Computed values

V_Si× in Ba2PtSi [R3m, #160] (cell size N_atoms = 28) was studied in DFT-r2SCAN, where its density of states within about 0.4 eV of the Fermi level equals 0.755 states/eV per atom. The (110) surface of SrIn2I4 [C2/m] (13.3 Å film) was studied in DFT-PBEsol, where its ionization potential equals 5.18 eV.